DFT results

Si(100)-(2×1):H with one H per dimer atom, reaction Ge2H6 → GeH2(GeH3)* + H* (opening one of the surface's Si-Si bonds), 1.18 nm² cell by ωB97M-V//r2SCAN+rVV10 (remark: r2SCAN+rVV10 missed its lab check on barriers) → ΔE‡ (from the adsorbed state) 2.64 eV, ΔE‡ relative to the separated reactants 2.14 eV
hydroxylated (101) surface of α-cristobalite SiO2 with 4.9 single silanol groups nm⁻², etch step (*O)3Si(OH) + HF(g) + HF(g) → (*O)2SiF(OH) + *OH + HF(g) (HF breaking the Si-O back bond, with a second HF as the proton's relay), 1.63 nm² cell by ωB97M-V//r2SCAN+rVV10 (remark: r2SCAN+rVV10 missed its lab check on barriers) → ΔE‡ relative to the adsorbed state 1.47 eV, saddle-point energy relative to the separated reactants 0.28 eV, barrier for the reverse step, starting from the adsorbed products 0.77 eV